{"formula": "RbIn4I5", "case": "(100) film, about 11 Å thick ({310} on the underlying cubic axes), with Li for the outermost In", "xc": "HSE06 hybrid DFT", "ionization potential [eV]": 4.99}
{"formula": "Cu2HgSnTe4", "sg": "I-42m, no. 121", "case": "Zn atom occupying a Cu lattice site (Zn(Cu)), sublattice concentration 1/8", "xc": "r2SCAN meta-GGA", "computed gap between filled and empty levels [eV]": 0.000}
{"formula": "(100)-oriented MgMnP surface", "sg": "P4/nmm, no. 129", "case": "9.3 Å thin film", "xc": "r2SCAN meta-GGA", "mean distance to the nearest neighbour [Å]": 2.455, "distance between the film's outermost nuclei [Å]": 7.719, "shortest distance between two atoms [Å]": 2.350}
{"formula": "La3NiInS7", "sg": "P63", "xc": "r2SCAN meta-GGA", "remark": "not the ground state", "largest spin moment on one atom [μB]": 1.425}
{"formula": "C2ScTa", "sg": "Pmmn, no. 59", "case": "neutral C monovacancy (V(C)) (next to 4 Sc and 2 Ta), 32-site supercell", "xc": "GGA-PBEsol", "density of states within about 0.4 eV of the Fermi level [states/eV per atom]": 0.217}
{"formula": "Al2MnV", "sg": "P4/mmm, no. 123", "case": "Co atom occupying a Mn lattice site (Co(Mn)), sublattice concentration 1/8", "xc": "GGA-PBEsol", "density of states within about 0.4 eV of the Fermi level [states/eV per atom]": 0.737, "spin polarisation near the Fermi level [%]": -16.21, "net spin moment of the cell [μB]": 14.27, "largest spin moment on one atom [μB]": 2.319}
{"formula": "Zr3S2Se4", "sg": "P3m1", "xc": "rVV10", "shear modulus (Hill average) [GPa]": 22.88, "Young's modulus (Hill average) [GPa]": 56.82, "elastic constant C11 [GPa]": 114.4, "elastic constant C12 [GPa]": 25.47}
{"formula": "V5Cr", "sg": "P63/mmc", "xc": "DFT-LDA", "density of states within about 0.4 eV of the Fermi level [states/eV per atom]": 0.756}
{"formula": "AuCuNi2Te8", "sg": "C2/m, no. 12", "xc": "r2SCAN meta-GGA", "formation energy [eV/atom]": -0.12}
{"formula": "(010)-oriented CuScSe2SnTe surface", "sg": "Cmcm, no. 63", "case": "13.4 Å thin film", "xc": "GGA-PBEsol", "work function [eV]": 3.99}
{"formula": "(100)-oriented Cu2FeRh surface", "sg": "I-4m2, no. 119", "case": "3.7 Å thin film", "xc": "HSE06 hybrid DFT", "work function [eV]": 4.48}
{"formula": "Sn3Ti5", "sg": "P63/mcm, no. 193", "xc": "DFT-LDA", "density of states within about 0.4 eV of the Fermi level [states/eV per atom]": 0.996}
{"formula": "(10-10)-oriented Ni2PtZn3Zr3 surface", "sg": "P-62m, no. 189", "case": "12.0 Å thin film", "xc": "HISS", "computed band gap [eV]": 0.00}
{"formula": "InMg2Pd9", "sg": "P4/mmm, no. 123", "case": "Al atom occupying an In lattice site (Al(In)), sublattice concentration 1/4", "xc": "rMS-RPBEl", "density of states within about 0.4 eV of the Fermi level [states/eV per atom]": 0.834}
{"formula": "Br6Li2Ru", "sg": "P-31m, no. 162", "case": "2D form, layer count 1", "xc": "r2SCAN+D3(BJ)-ATM", "remark": "doubtful: the run may have ended in a false, metastable or unconverged electronic or spin state", "work function [eV]": 6.47}
{"formula": "Ag3Se4V", "sg": "P-43m, no. 215", "xc": "SevenNet-l3i5 (machine-learned potential)", "shear modulus (Hill average) [GPa]": 4.34, "Young's modulus (Hill average) [GPa]": 11.99, "elastic constant C11 [GPa]": 21.84, "elastic constant C12 [GPa]": 14.36, "elastic constant C44 [GPa]": 4.80, "highest zone-centre vibration of the computed cell [cm⁻¹]": 314.4}